First-principles data

We ran r2SCAN ΔSCF on r2SCAN+rVV10 geometries on a surface Ti atom (bonded to 5 N, and to Si of the adsorbate; level with the adsorbate-free surface's top heavy atom) beside intact adsorbed SiH3 on pristine TiN(100) (adsorbed at an areal density of 0.86/nm²) (remark: its lab check passed, but had no case like this) and found that its core-level Ti 2p3/2 binding-energy shift (relative to the substrate's own line) is 0.13 eV, its initial-state part of the Ti 2p3/2 shift (relative to the substrate's own line) is 0.13 eV and its final-state (screening) part of the Ti 2p3/2 shift (relative to the substrate's own line) is 0.00 eV.